Computed values

With r2SCAN on r2SCAN+rVV10 geometries, we obtain for an unsupported 6-cation-layer slab model of the (111) surface of cubic fluorite CeO2 (Fm-3m) (2 Y_Ce and 1 V_O in a bare 1×2 cell of 102 Å², dopants in the first subsurface cation layer) (remark: the same calculation in r2SCAN+rVV10 missed its lab check) an yttrium segregation energy with respect to the slab center (negative values favor segregation) of -0.107 eV per Y.

Calculations on a substrate-free Hf0.5Zr0.5O2 film with a thickness of 6 cation layers, cut parallel to the (100) plane of the polar Pca21 crystal (polar axis c, Hf and Zr in alternate planes, 1×2 cell, bare, doped with 1 Y for Hf and 1 interstitial H per 51 Å² cell, dopants in the second cation layer at the face with the lower vacuum level before doping) with one-shot HSE06 on r2SCAN+rVV10 orbitals and geometries (remark: the same calculation in r2SCAN+rVV10 missed its lab check; includes a move of the H to the surface; the doped film is only metastable with the dopants in the middle) yield an yttrium segregation energy with respect to the slab center (negative values favor segregation) of -1.148 eV per Y.

Calculations on an unsupported 6-cation-layer slab model of the rutile (P42/mnm) TiO2 (110) surface (2 Y_Ti and 1 V_O in a bare 2×1 cell of 38 Å², dopants in the first subsurface cation layer) with LDA on r2SCAN+rVV10 geometries (remark: the same calculation in r2SCAN+rVV10 missed its lab check) yield an yttrium segregation energy with respect to the slab center (negative values favor segregation) of -0.208 eV per Y.

Calculations on a free-standing wurtzite (P6_3mc) GaN(10-10) slab with 6 cation layers (2×1 lateral cell (33 Å²), no adsorbates, 1 substitutional Y at Ga sites, dopants in the subsurface cation layer) with PBEsol on r2SCAN+rVV10 geometries (remark: the same calculation in r2SCAN+rVV10 missed its lab check) yield an yttrium segregation energy with respect to the slab center (negative values favor segregation) of -0.209 eV per Y.